compound; space group; system; theory; remark; result
CrB-type niobium monoboride; Cmcm, no. 63; biaxial ε∥ = +1.6%, (001) plane; DFT-HSE06; without LO-TO splitting; highest-frequency Γ mode without LO–TO splitting 635 1/cm
SrCu2GeP; I4mm, no. 107; -; MACE-MPA-0 (machine-learned potential); -; bulk modulus 71 GPa
ScAgCd2; Fm-3m, no. 225; biaxial ε∥ = -0.8%, (111) plane; DFT-HSE06; -; "average DOS within approximately ±0.2 eV of the Fermi level 0.389 states/eV per atom; mean Fermi velocity ⟨vF⟩ 6.681 10⁵ m/s; strain energy 1.376 meV per atom; average in-plane stress (tensile positive) -1.414 GPa"
barium aluminum niobate; Fm-3m, no. 225; ε_[111] = +2%, uniaxial; DFT-PBEsol; without LO-TO splitting; highest-frequency Γ mode without LO–TO splitting 747 1/cm